Calculated properties

Cd3HgS4 (space group No. 38) (-0.75% biaxial strain in the (010) plane) was studied in r2SCAN, where its strong optical absorption onset E_onset at 10 μm⁻¹ equals 2.619 eV, its R at 589 nm equals 19.57 %, its index of refraction n for 589 nm light equals 2.558, its optical constant k at λ = 589 nm equals 0.250, its index of refraction n for 193 nm light equals 2.167 and its optical constant k at λ = 193 nm equals 1.174.
SrPbMgH6 (space group No. 156) (+2.4% shear strain between [0001] and [1-100]) was studied in HSE06, where its strong optical absorption onset E_onset at 10 μm⁻¹ equals 3.618 eV, its R at 589 nm equals 19.79 %, its index of refraction n for 589 nm light equals 2.603, its optical constant k at λ = 589 nm equals 0.000, its index of refraction n for 193 nm light equals 1.553 and its optical constant k at λ = 193 nm equals 1.751.
GaAl4P4As (space group No. 160) was studied in HSE06, where its strong optical absorption onset E_onset at 10 μm⁻¹ equals 3.902 eV, its R at 589 nm equals 24.35 %, its index of refraction n for 589 nm light equals 2.948, its optical constant k at λ = 589 nm equals 0.000, its index of refraction n for 193 nm light equals 2.425 and its optical constant k at λ = 193 nm equals 3.016.
Within rev-vdW-DF2, vanadyl arsenate (space group No. 129) is found to have a strong optical absorption onset E_onset at 10 μm⁻¹ of 2.557 eV, a R at 589 nm of 22.57 %, an index of refraction n for 589 nm light of 2.784, an optical constant k at λ = 589 nm of 0.250, an index of refraction n for 193 nm light of 2.051 and an optical constant k at λ = 193 nm of 1.052.
Bi6O8Te (space group No. 148) was studied in GW (G₀W₀@HSE06), where its strong optical absorption onset E_onset at 10 μm⁻¹ equals 3.354 eV, its R at 589 nm equals 19.59 %, its index of refraction n for 589 nm light equals 2.588, its optical constant k at λ = 589 nm equals 0.000, its index of refraction n for 193 nm light equals 1.999 and its optical constant k at λ = 193 nm equals 1.500.
Within SCAN+rVV10, Ba2CdPBi (space group Cmc21) is found to have a strong optical absorption onset E_onset at 10 μm⁻¹ of 1.711 eV, a R at 589 nm of 41.21 %, an index of refraction n for 589 nm light of 4.217, an optical constant k at λ = 589 nm of 1.214, an index of refraction n for 193 nm light of 1.205 and an optical constant k at λ = 193 nm of 1.728.
Mg2PbZnTe4 (space group Pm) was studied in r2SCAN, where its strong optical absorption onset E_onset at 10 μm⁻¹ equals 2.228 eV, its R at 589 nm equals 30.86 %, its index of refraction n for 589 nm light equals 3.462, its optical constant k at λ = 589 nm equals 0.343, its index of refraction n for 193 nm light equals 1.520 and its optical constant k at λ = 193 nm equals 2.176.
Within r²SCAN+rVV10, Sn2Pt2S3Se5 (space group Pm) is found to have a strong optical absorption onset E_onset at 10 μm⁻¹ of 1.619 eV, a R at 589 nm of 45.59 %, an index of refraction n for 589 nm light of 4.156, an optical constant k at λ = 589 nm of 1.992, an index of refraction n for 193 nm light of 2.397 and an optical constant k at λ = 193 nm of 2.015.
Within LAK, Ra2SH2 (space group No. 139) is found to have a strong optical absorption onset E_onset at 10 μm⁻¹ of 3.854 eV, a R at 589 nm of 13.82 %, an index of refraction n for 589 nm light of 2.184, an optical constant k at λ = 589 nm of 0.000, an index of refraction n for 193 nm light of 1.949 and an optical constant k at λ = 193 nm of 1.402.
Within OFR2, BaAgPO4 (space group No. 112) is found to have a strong optical absorption onset E_onset at 10 μm⁻¹ of 5.368 eV, a R at 589 nm of 7.933 %, an index of refraction n for 589 nm light of 1.784, an optical constant k at λ = 589 nm of 0.000, an index of refraction n for 193 nm light of 2.106 and an optical constant k at λ = 193 nm of 0.582.
Bi2SnO5 (space group Cmc21) was studied in r2SCAN, where its strong optical absorption onset E_onset at 10 μm⁻¹ equals 3.452 eV, its R at 589 nm equals 17.18 %, its index of refraction n for 589 nm light equals 2.416, its optical constant k at λ = 589 nm equals 0.000, its index of refraction n for 193 nm light equals 2.356 and its optical constant k at λ = 193 nm equals 1.047.
BaCu2Se2 (space group No. 62) was studied in BEEF-vdW, where its strong optical absorption onset E_onset at 10 μm⁻¹ equals 1.851 eV, its R at 589 nm equals 33.38 %, its index of refraction n for 589 nm light equals 3.576, its optical constant k at λ = 589 nm equals 0.729, its index of refraction n for 193 nm light equals 1.756 and its optical constant k at λ = 193 nm equals 2.021.